DFT results

Within DFT (LDA), LaIrSbO6 [P312] (-4.5% biaxial strain in the (0001) plane) is found to have a net magnetic moment μ of 0.09 μB per atom. Within DFT-PBEsol, NiPt2Ti3Si3 [Cm, No. 8] (remark: doubtful) is found to have a hole conductivity effective mass (directional harmonic mean) of 1.012 mₑ. InNiIrMg [F-43m, No. 216] was studied in DFT-r2SCAN, where its mean atomic volume equals 15.2 Å3/atom. In4Y2O9 [Cm, No. 8] (+1% (001) biaxial strain) was studied in DFT-PBEsol, where its mean atomic volume equals 12.9 Å3/atom. HfIr5Sn4 [P4/mmm] was studied in OFR2, where its mean atomic volume equals 17.1 Å3/atom. Within DFT-PBEsol, PtFe2Mn3 [P3m1, No. 156] (remark: not the ground state; doubtful) is found to have a C13 of 88.09 GPa, a C33 of 437.7 GPa, a C44 of 109.5 GPa, a highest spin moment of any atom of 1.581 μ_B, a Poisson's ratio νH in the Hill approximation of 0.242 and a longitudinal sound velocity vl (polycrystalline) of 5.971 km s⁻¹. Within rev-vdW-DF2, In4Sc2Te3S5 [Pm, No. 6] (applied [100]–[010] shear of +2.25%) is found to have a computed band gap of 0.00 eV. GaAlIn2Zr4 [Cmmm, No. 65] (+2% biaxial strain parallel to (001), zero out-of-plane strain) was studied in DFT-PBEsol, where its computed band gap equals 0.00 eV. Ge3Se [Cmcm, No. 63] was studied in DFT-PBEsol, where its bulk modulus B equals 62 GPa. Al8Cu4Lu [I4/mmm, No. 139] was studied in r2SCAN-L, where its N(E) within ~0.4 eV of EF equals 0.255 states/eV per atom. Within DFT-PBEsol, Na2BeSiTeSe3 [P1, No. 1] is found to have a mean atomic volume of 24.5 Å3/atom. AuInRb2H6 [I4/mmm, No. 139] was studied in DFT-HSE06, where its computed band gap equals 0.00 eV. Within vdW-DF-C09, Cu2Pt3Mo [P4/mmm, No. 123] (+1% (001) biaxial strain) is found to have a computed band gap of 0.00 eV. Within HSE12, Zr2Hf2S7Se [P3m1, No. 156] is found to have a computed minimum vertical band gap of 2.147 eV and a hole conductivity effective mass (directional harmonic mean) of 0.330 mₑ. Al3S4 [Cmmm, No. 65] was studied in DFT-PBEsol, where its min. optical phonon freq. at Γ (imag. as negative) equals 107.7 cm⁻¹. LiP3O8 [C2/m, No. 12] was studied in DFT-r2SCAN, where its mean atomic volume equals 11.1 Å3/atom. Within DFT-PBEsol, Ga2B3N3P2 [I-4m2, No. 119] (remark: doubtful: it relaxed to a cell whose proportions differ from the given one's by over 8%) is found to have a mean atomic volume of 10.0 Å3/atom. Al9Cu2 [P21/c, No. 14] was studied in DFT-PBEsol, where its mean atomic volume equals 15.6 Å3/atom. TaNa2CsTeSe3 [Cm, No. 8] was studied in DFT-HSE06, where its formation enthalpy equals -1.09 eV atom⁻¹. Ga2AsTe [P63/mmc, No. 194] was studied in MACE-MPA-0 (machine-learned potential), where its formation enthalpy equals -0.16 eV atom⁻¹. C6H8Br4Hg2N2 [P-1] (on the lattice of C6H8Cl4Hg2N2) was studied in HSE06+D3(BJ), where its electron effective mass m* equals 1.01 mₑ. Within DFT-r2SCAN, LaSbS [P4/nmm, No. 129] (remark: doubtful) is found to have a RI at 589 nm of 1.865 and an extinction coefficient k at 589 nm of 1.817. TiTaSe4 [C2/m] was studied in r2SCAN+rVV10, where its mean atomic volume equals 22.2 Å3/atom. Within vdW-DF-C09, CuAu3Ag2In4Sn2 [Fmm2] (remark: doubtful) is found to have a N(E) within ~0.4 eV of EF of 0.389 states/eV per atom.